Crystal, Space group, System, Method, Remark, Result
trigonal Hg1 Mg1 S3 Zn1, P3m1, "antimony at the mercury position (site 2 of 2), 1 out of 6", r2SCAN0, -, calculated E_LUMO − E_HOMO 0.000 eV
tetragonal Cu3 Sb1 Te4, I-42m, -, r2SCAN, -, formation enthalpy -0.09 eV per atom
orthorhombic La1 P5 Y4(010), Immm, 11.4 Å thin film, optB88-vdW, doubtful: it includes the strain energy of another functional's geometry, surface formation energy 0.92 J/m²
triclinic As1 P1 S8 Sc2, P1, -, PET-OMAD-S+D3(BJ) (machine-learned potential), -, bulk elastic modulus 31 GPa
Mg2GeO4, Fd-3m, -, PBEsol, -, directionally averaged hole effective mass (harmonic mean) 0.897 mₑ
rhombohedral Bi1 O6 Sr3, R-3, "iron at the bismuth position, 1 out of 4", HSE06, -, density of states N(E) averaged over approximately E_F ± 0.4 eV 0.149 states/eV per atom; spin polarization near E_F -94.78 %; cell spin magnetic moment 7 μ_B; largest atomic spin magnetic moment 2.551 μ_B
monoclinic Cu2 Hg1 Se1 Si1 Te3(010), Cm, 4.3 Å thin film, HSEsol, "doubtful: the cells may differ in a second way, such as a distortion that only some of them made, so their differences needn't come from the stated change", VBM depth below vacuum 5.79 eV
rhombohedral Pt3 S4 Se1 Te1, R3, "two-dimensional (2D) nanosheet, 2 monolayers", LDA, doubtful, VBM depth below vacuum 4.86 eV